Crystal	Symmetry	Theory	Remark	Formation energy [eV per atom]	observed
orthorhombic AlB7N8	Fmm2	r2SCAN+rVV10	doubtful: it includes the strain energy of another functional's geometry	-1.22	-
3C-SiC	F-43m	LDA	doubtful: it includes the strain energy of another functional's geometry	-0.29	formation enthalpy = -65.3 kJ/mol (cubic, beta, 298.15 K)